InSeF (C2/m), 2D sheet, 2 layers / HSE06+D3 / electron affinity 4.11 eV
RbInP (C2/m), (010)-oriented surface, 4.2 Å film / optB88-vdW / electron affinity 1.82 eV
EuAl2Ge2 (P-3m1), (11-20)-oriented surface, 4.2 Å film / r2SCAN / electron affinity 3.65 eV
TeO3 (R-3c), (10-10) surface, 7.2 Å film / r2SCAN+D4 / electron affinity 7.21 eV
HgZn2S3 (Imm2), (100)-oriented surface, 7.8 Å film / EV93 / electron affinity 3.59 eV
AgSnCl3 (R-3), (10-10)-oriented surface, 4.1 Å film / PBEsol / electron affinity 3.09 eV
Ba4SnF10 (I4/m), (100)-oriented surface, 9.6 Å film / HSE06 / electron affinity 1.00 eV
chalcopyrite AgGaS2 (I-42d), (110) surface, 12.0 Å film / PBEsol / electron affinity 4.36 eV
Al3As2Sb (P63mc), (10-10)-oriented surface, 3.6 Å film / HSE12s / electron affinity 3.07 eV
Cs2LaAgI6 (P-3m1), (10-10) surface, 21.7 Å film / PBEsol / electron affinity 2.65 eV
Sn2ZnO3 (Pmmn), 2D sheet, 1 layer / r2SCAN / electron affinity 2.48 eV
KIrS2 (R3m), (11-20) surface, 12.9 Å film / HISS+SOC / electron affinity 2.36 eV
GeO2 (C2/m), (110)-oriented surface, 11.3 Å film / PBEsol / electron affinity 5.54 eV
FrLuSe2 (R-3m), (11-20)-oriented surface, 4.1 Å film / HSE06 / electron affinity 2.07 eV
LuAP (LuAlO3), (001)-oriented surface, 5.1 Å film / r2SCAN-L / electron affinity 2.08 eV
ordered In0.4Ga0.2Al0.4As (C2), (100)-oriented surface, 9.2 Å film / r2SCAN-L / electron affinity 3.61 eV
PbHfO3 (C2/m), (110) surface, 7.5 Å film / rev-vdW-DF2 / electron affinity 2.40 eV
Y2Se3 (Fddd), (001)-oriented surface, 12.1 Å film / LDA / electron affinity 3.86 eV
Ca4GeS5, (100)-oriented film, about 9 Å thick (on the ordered crystal's own axes) / r2SCAN / electron affinity 1.87 eV
ordered Hg0.5Mg0.5Te (R3m), (11-20)-oriented surface, 4.6 Å film / r2SCAN / electron affinity 3.42 eV
ordered AlP0.5Sb0.5 (R3m), (11-20)-oriented surface, 4.1 Å film / HSEsol / electron affinity 3.59 eV
ScZrTaO6 (P42nm), (100)-oriented surface, 9.6 Å film / LDA / electron affinity 4.45 eV
Li2O (P42/mnm), (001)-oriented surface, 4.6 Å film / PBEsol / electron affinity 2.13 eV
PbSn2Te3 (Immm), (010)-oriented surface, 6.3 Å film / SCAN / electron affinity 3.39 eV